Computed values

triclinic RbH₃As₄O₁₂ (P1, triclinic) by r²SCAN → atomic volume 12.7 Å3/atom